Calculated properties

formula; symmetry; system; method; remark; result; measured
Ba3AuN (barium gold nitride); Pm-3m, no. 221; (211) face; r2SCAN+rVV10; -; work function 2.28 eV; -
alpha-Ti; P63/mmc; (10-12) surface; r²SCAN; -; surface energy 2.18 J/m2; Ti (P63/mmc): mean surface energy 1.7 J/m²
double perovskite Sr2AlTaO6; Fm-3m; -; r²SCAN; -; "density 6.74 g/cm³; energy above competing phases -55 meV/atom; cohesive energy 6.59 eV/atom"; -
Ta3BSe; Cmcm, no. 63; -; r2SCAN+rVV10; -; formation energy -0.64 eV/atom; -
Pd/Ir(111) surface strained by −1%; -; -; RPBE with the computational hydrogen electrode; -; overpotential of oxygen reduction 0.640 V; -
intermetallic Na2Au; I4/mcm, no. 140; -; r²SCAN; -; magnetic moment 0.00 μB/atom; -
CsLiZn2Sb2; P-3m1; -; r²SCAN; -; calculated least direct gap 0.17 eV; -
LuOI; P4/nmm; -; r2SCAN+D4; -; magnetic moment 0.00 μB/atom; -
BaNH; I4mm, no. 107; -; r2SCAN+rVV10; -; volume 17.1 Å³/atom; -
CaGeCl4; C2, no. 5; -; HSE; -; calculated least direct gap 4.42 eV; -
AlB2-type YB2; -; -; GGA-PBE; -; "density 5.06 g/cm³; energy above competing phases -4 meV/atom; cohesive energy 6.14 eV/atom; states at Fermi level 0.32 per eV per atom"; density 5.07 g/cm³ (AlB2 type, calculated from lattice constants, X-ray density)
Ir2TlP2; I4/mmm; -; r2SCAN+rVV10; -; volume 19.8 Å³/atom; -
Zr2GaAl2Sn; Pmma; -; r²SCAN; -; magnetic moment 0.00 μB/atom; -
SrAl2Te4; I422; -; r2SCAN+rVV10; -; volume 33.0 Å³/atom; -
AlAs with a thickness of 0.6 µm and a doping concentration of 2 × 10¹⁵ cm⁻³; -; -; GGA-PBEsol; -; energy above the binaries 0.0 meV per atom; -
Na3VO4 (sodium vanadium oxide); Pnma, no. 62; -; HSE; -; calculated least direct gap 5.65 eV; -
Os3Ag overlayer on Os(0001) (400 °C, 100 Pa); -; -; VASP (RPBE); -; "lowest exchange energy with the second layer 2.02 eV; barrier of O + H 1.58 eV; barrier of OH + H 1.17 eV; log10 of the cleaning time in seconds 3.29"; -
Zr8N5; P-4m2; -; r²SCAN; -; magnetic moment 0.00 μB/atom; -
2H-CuInO2; P63/mmc; (10-10) surface, against: TiO2; band alignment (HSE06, as a correction to r2SCAN+rVV10); -; "barrier for electrons from rutile TiO2 by HSE06 at the most stable face 0.79 eV; barrier for holes from rutile TiO2 by HSE06 -2.45 eV; limiting barrier from rutile TiO2 by HSE06 -2.45 eV"; -
Cs4Li3F7 (cesium lithium fluoride); P321, no. 150; -; r²SCAN; -; magnetic moment 0.00 μB/atom; -
intermetallic ScCoNi; R3m, no. 160; -; r²SCAN; -; "density 6.64 g/cm³; energy above competing phases 20 meV/atom; cohesive energy 4.84 eV/atom; states at Fermi level 0.78 per eV per atom"; -
Cs3MgBrCl4; I4/mcm, no. 140; -; r²SCAN; -; electronic permittivity by r2SCAN 2.55; -
HfTiSe4 (hafnium titanium selenide); P2/m, no. 10; -; optB86b-vdW; -; "density 6.47 g/cm³; energy above competing phases 15 meV/atom; states at Fermi level 0.17 per eV per atom"; -
Ti2Sb (titanium antimonide); I4/mmm, no. 139; -; r²SCAN; -; calculated band gap 0.00 eV; -
MoAl3; P63/mmc; -; r²SCAN; -; formation energy 0.00 eV/atom; -
DyGa2Te2 (dysprosium gallium telluride); P-3m1, no. 164; -; r²SCAN; -; volume 31.0 Å³/atom; -
LaSBr; R-3m, no. 166; -; r2SCAN+rVV10; -; "density 4.59 g/cm³; cohesive energy 5.33 eV/atom"; LaSBr (CeSI type, orthorhombic, Pbca): density 4.72 g/cm³ (X-ray density)
orthorhombic PbZrO3; -; -; r²SCAN; -; "density 8.00 g/cm³; energy above competing phases 34 meV/atom; cohesive energy 6.12 eV/atom"; density 8.3 g/cm³
intermetallic La2PtAu; Fm-3m, no. 225; -; r2SCAN+rVV10; -; "density 11.07 g/cm³; energy above competing phases 101 meV/atom; cohesive energy 5.55 eV/atom; states at Fermi level 0.87 per eV per atom"; -
RaBaPt2P2 (radium barium platinum phosphide); P2_1, no. 4; (100) face; r²SCAN; -; work function 1.32 eV; -
Ta6C2N; P-31m, no. 162; (20-21) face; r²SCAN; -; work function 3.56 eV; -
V2CrB6 (vanadium chromium boride); P6/mmm, no. 191; -; GGA-PBEsol; the magnetic order is undecided; "largest atomic moment 0.88 μB; magnetisation 0.00 T; size of the spin polarisation at Fermi level 0.0 %; lead of parallel spins over the best other order -2 meV per magnetic atom"; -